Simulation summary

1. gallium zinc oxide (amorphous, 5 Ga per 1 Zn), Zn atom (bonded to 4 O; 3.16 Å from the defect) at interstitial H (charge -1; as a hydroxyl; nearest metals Ga at 2.3 Å, Zn at 2.4 Å, Ga at 2.6 Å, Ga at 3.1 Å and Zn at 3.2 Å): r2SCAN (remark: not checked against measurements; a learned potential made the glass; metals trap two of the electrons; without the cell's charged background, about 0.2 eV higher per unit of positive charge; with the core hole its sign may differ) initial-state contribution to the Zn 1s binding energy shift from the average over Zn atoms in the defect-free film -0.04 eV, Zn 1s binding energy shift in the initial-state approximation, relative to the same atom without the defect 0.09 eV
2. amorphous In-Ga-Zn-O (In:Ga:Zn = 5:1:6), Zn atom (bonded to 5 O; to 4 O without the defect; 2.43 Å from the defect) at an O vacancy holding one H (charge -1; as H on metal; the missing O was bonded to 4 In; nearest metals In at 1.5 Å, In at 2.1 Å, In at 2.2 Å, In at 2.5 Å and Zn at 3.7 Å): HSE06 on r2SCAN geometries (remark: such values missed their lab check; a learned potential made the glass; it may ionize in a larger cell; metals trap two of the electrons, and in HSE06 such forms are almost never as stable as charge +1) ⁶⁷Zn C_Q -24.4 MHz
3. diffusion of the Si self-interstitial along the (112)[1-10] symmetric tilt grain boundary in C11b WSi2: RPBE (remark: not checked against measurements) E_segr vs the same defect in bulk WSi2 (<0 = bound) -4.18 eV
4. the reaction N2O* → N2* + O* on Rh(111) precovered with 2.5 Me-amd per nm², 1.57 nm² cell, Me-amd: N,N'-dimethylacetamidinate: rev-vdW-DF2 length of the breaking N-O bond in the transition state 1.43 Å, modulus of the imaginary harmonic frequency of the transition structure on a rigid slab 110 cm-1, net charge on the adsorbate at the saddle point (Bader partitioning) -0.87 e, zero-point energy correction to the forward activation energy -0.03 eV
5. short-circuited Pt(111)/wurtzite AlN(0001)/Pt(111) capacitor, 8 cation planes thick, fcc Pt strained to fit the film, single domain, with 1/3 O added for each outermost cation at its top interface, polarized toward the top interface: PBEsol with a finer k-mesh on r2SCAN+rVV10 geometries (remark: not checked against measurements; an electrode reconstructed; an interface reacted; an electrode reconstructed in the reference capacitor; includes any change in the interface's reconstruction) uncorrected change in energy on oxygen uptake by the stoichiometric interface, with O2 at 0 K as reference -1.52 eV per O added
6. gallium zinc oxide (amorphous, 2 Ga per 1 Zn), O atom (bonded to 3 Ga at 1.85 to 2.10 Å), defect-free, melt-quenched sample 5: r2SCAN (remark: such values missed their lab check; a learned potential made the glass) nuclear quadrupole coupling constant C_Q of ¹⁷O 5.36 MHz, electric field gradient asymmetry parameter 0.10
7. NH2-, OH- and NH-terminated amorphous Si2N2O (1.7, 3.4 and 3.4 per nm², respectively), C atom (bonded to 3 H and Ga; one of 3 alike) of intact adsorbed GaMe3, adsorbed at a surface density of 0.85 × 10¹⁴ per cm²: PBEsol ΔSCF on r2SCAN+rVV10 geometries (remark: its lab check passed, but had no case like this; one small patch, and a learned potential made the glass; the surface is metastable, as it has a lower form) C 1s binding energy (referenced to the vacuum level of the adsorbate-free surface, calibrated to one measured line) 288.25 eV
8. hafnon (HfSiO4), P(Si)–P(Si), charge -1, spin 1/2, about C1 symmetry, nucleus: O with 1 P at 1.72 Å and 2 Hf at 2.11 to 2.12 Å, 1.72 Å from the atom with the most spin, the lower in isotropic coupling's size of 2 such: HSE06 (remark: this charge is never the stable one) ¹⁷O A-tensor eigenvalue of smallest magnitude -31.2 MHz, principal component of A(¹⁷O) with the second-largest magnitude -31.5 MHz, ¹⁷O A-tensor eigenvalue of largest magnitude -74.1 MHz, A_iso^core(¹⁷O) 11.0 MHz
9. amorphous In-Ga-Zn oxide (In:Ga:Zn = 3:1:1), O atom (of a hydroxyl; neighbours Zn at 2.02 Å (which has 4 O), In at 2.19 Å (6 O), In at 2.35 Å (6 O); H at 0.990 Å; 0.99 Å from the defect) at interstitial H (charge +1; as a hydroxyl; nearest metals Zn at 2.3 Å, In at 2.6 Å, In at 2.6 Å, In at 2.6 Å and In at 3.0 Å): r2SCAN (remark: such values missed their lab check; a learned potential made the glass; the structure isn't a minimum in HSE06; includes a lasting rearrangement of the glass; the sign means little, as η is near 1) nuclear quadrupole coupling constant C_Q of ¹⁷O 4.70 MHz, electric field gradient asymmetry parameter 0.95
10. polar o-HfO2 with 6.25% of the cations replaced by Mg and 3.12% of the O sites left vacant as compensation, uniform switching with polar-spacer interchange, (111) film, ε_biax = -2%, one quasirandom Hf30Mg2O62 cell: r2SCAN+rVV10 transition-state cell volume normalised by the number of cation sites 32.73 Å3, calculated band gap Eg (at the transition state) 4.50 eV
11. the reaction CH3NH2* → CH3* + NH2* on Si/Ti-terminated Ti5Si3(0001): r2SCAN+rVV10//rev-vdW-DF2 (remark: not checked against measurements; run without spin, with rev-vdW-DF2's change with spin added; the program warned about an electronic state) ΔE_rxn (species adsorbed separately) -2.08 eV
12. Ti at one outermost-plane Si site of the Si-terminated C49-TiSi2(021) slab, axes a < c < b: RPBE on rescaled rev-vdW-DF2 geometries (remark: the same calculation in rev-vdW-DF2 missed its lab check on pure metals; the real surface would probably be partly covered by its own adatoms; metastable, as the impurity lies lower away from the site) Ti-for-Si substitution energy vs. solid titanium and silicon 0.74 eV, segregation energy E_seg with respect to the same type of site at a depth of 5.4 Å (negative if this site is favoured) 0.15 eV